r2SCAN+rVV10 predicts that Mo-terminated MoC(0001) (tungsten carbide structure) with a Mo(110) overlayer has an interfacial work of separation of 5.71 J/m², a min(W_sep, 2γ_metal) of 5.71 J/m², an equilibrium wetting angle θeq of 46.1 degrees and an interfacial distance of 2.33 Å. r2SCAN predicts that CdIn3GeN5 (space group C2221) has a ΔHf of -0.07 eV per atom. r2SCAN+rVV10 gives Ba2PCl(10-14) [R-3m] covered by In(001) [I4/mmm] (remark: this method failed a lab check: work of separation) an interfacial work of separation of 0.800 J/m². r2SCAN+rVV10 gives Ca2AsI(10-14) [R-3m] covered by NaCl(100) [Fm-3m] an interfacial work of separation of 0.302 J/m², a shortest interatomic distance across the interface of 2.95 Å and a dipole potential step across the interface of -0.712 eV. r2SCAN+rVV10 with HSE06 band edges predicts that Fm-3m PtIn2(111) on P63/mmc GaS(0001) (remark: this method failed a lab check: a barrier's change between two metals on one substrate) has an n-type Schottky barrier of 0.231 eV and a p-type Schottky barrier of 2.05 eV. r2SCAN+rVV10 predicts that GaN(0001)A [P63mc] covered by HfB2(0001) [P6/mmm], fit 3 has a shortest interatomic distance across the interface of 2.07 Å and a dipole potential step across the interface of -0.864 eV. HSE06 predicts that olivine-type Cd2GeO4 has a computed band gap Eg of 2.81 eV. In the lab, Cd2GeO4 (Pnma) shows a band gap of 3.15 eV (indirect). r2SCAN with HSE06 band edges gives a-Al2O3 covered by RuTa (remark: a learned potential made the glass; doubtful) a p-type Schottky barrier of 4.36 eV. r2SCAN gives HfCaO3 (space group R-3) a density of 6.56 g/cm3, a ΔE vs. competing phases of 31 meV/atom and an E_coh of 7.02 eV per atom. r2SCAN+rVV10 gives AlN(11-20) [P63mc] covered by LaRu2(110) [Fd-3m] (remark: this method failed a lab check: work of separation) an interfacial work of separation of 2.38 J/m². r2SCAN+rVV10 predicts that GeO2(101) [P42/mnm] covered by RuO2(101) [P42/mnm] (remark: this method failed a lab check: work of separation) has an interfacial work of separation of 3.79 J/m². r2SCAN+rVV10 with HSE06 band edges gives the SrTiO3(100) [Pm-3m]/Bi2TeO6(010) [Cmce] interface a VBO (film − the substrate) of 0.284 eV and a CBO (film − the substrate) of 0.654 eV. r2SCAN predicts that a-HfO2 covered by Hf3Pt (remark: a learned potential made the glass) has a Φm,vac (separated metal slab) of 3.51 eV and an unrelaxed Wad of 3.60 J/m². r2SCAN gives the (010) surface of In3GaN4 (space group Pmn21) a specific surface energy of 1.50 J/m². r2SCAN+rVV10 gives a vertical GaS/PdS2 heterostructure of monolayers a binding energy between the layers of 13.7 meV/Å^2, an interlayer distance of 3.32 Å and an interlayer dipole step of -0.0543 eV. r2SCAN+rVV10 gives BaSb2O6(10-12) [P-31m] covered by BaMoO4(001) [I41/a] an interfacial work of separation of 0.961 J/m², a shortest interatomic distance across the interface of 2.07 Å and a dipole potential step across the interface of -0.664 eV.